Si3C4 (C2/m, No. 12) by HSE06 -> calculated band gap 1.62 eV
ScRhH6 (R-3m) by PBEsol -> bulk modulus 94 GPa